DFT results

- bare β-Si3N4(0001), C atom (bonded to 2 C and Co) of intact adsorbed dicobalt hexacarbonyl tert-butylacetylene, coverage 0.67 per nm²: HSE06 ΔSCF on r²SCAN+rVV10 geometries (remark: its lab check passed, but had no case like this; the surface is metastable, as it has a lower form; partly dissociated, with a bond stretched by over 18%; at best metastable, as a reacted form is lower; a bond of the surface opens) core-level C 1s binding energy (from the vacuum level of the adsorbate-free surface, calibrated to one measured line) 288.50 eV